Calculated properties

When monoclinic Sc5InN6(100) surface [C2/m] (6.8 Å film) is calculated with HSE, the calculated energy band gap is 1.9 eV.